With HSE06 on r2SCAN geometries, we obtain for an O atom (bonded to 1 In, 1 Ga and 1 Zn; 2.96 Å from the defect) at interstitial H (charge +1; as a hydroxyl; nearest metals Zn at 2.4 Å, In at 2.6 Å, In at 2.7 Å, In at 2.8 Å and In at 2.8 Å) in a-InGaZnO4 (cooling rate 3 K/ps) (remark: such values missed their lab check; a learned potential made the glass) a ¹⁷O quadrupole coupling constant (C_Q) of 5.62 MHz.
With HSE06 on r2SCAN geometries, we obtain for an O atom (bonded to 2 In and 1 Ga; 3.41 Å from the defect) at an O vacancy holding one H (charge -1; as H on metal; the missing O was bonded to 1 In and 2 Ga; nearest metals In at 1.5 Å, Ga at 1.7 Å, Ga at 2.7 Å, Ga at 3.5 Å and In at 3.7 Å) in amorphous InGaO_x (In/Ga = 1/1) (remark: such values missed their lab check; a learned potential made the glass; metals trap two of the electrons, and in HSE06 such forms are almost never as stable as charge +1) a ¹⁷O quadrupole coupling constant (C_Q) of 5.67 MHz.